Task: estimate the r²SCAN+rVV10//rev-vdW-DF2 result for the surface reaction NH₂NH_ads → NHNH_ads + H_ads on single-crystal Pt(111) (remark: not checked against measurements).
Answer: reaction energy relative to isolated adsorbed species, without coadsorbate interactions 0.35 eV

Task: estimate the ωB97M-V/SMD//B3LYP-D4 result for the aqueous oxidation of the Cd-Te bond of Cd(OH)(H2O)2-TeH (a cluster model of CdTe) by H2O2 (3 further explicit waters, etchant at 1 mol/L, multistep oxidation) (remark: this method missed its lab check; a structure keeps a stray imaginary mode; probably too high, as this functional overestimates saddles with a long O-O bond; includes the metal's uptake of water; the metal may hold too few waters).
Answer: Gibbs energy of the first transition state relative to the separated reactants (Te-O forms, O-O breaks and H transfer, 25 °C) 92.6 kJ/mol